ReCoSi2 (P21)
functional: DFT-PBEsol
volume per atom: 12.3 Å³ per atom

hexagonal MoSSe (P6̄m2)
functional: vdW-DF-C09
volume per atom: 18.8 Å³ per atom

rhombohedral Fe₃Y (R3̄m), -1.6% biaxial strain in the (0001) plane
functional: SevenNet-l3i5 (machine-learned potential)
volume per atom: 15.1 Å³ per atom

CuAl5 (P-3m1)
functional: EAM (force field)
volume per atom: 16.1 Å³ per atom